Computed values

According to DFT (PBEsol), Lu$_{2}$ScAlO$_{6}$ in I4/m, tetragonal has a calculated band gap E$_{g}$ of 3.58 eV.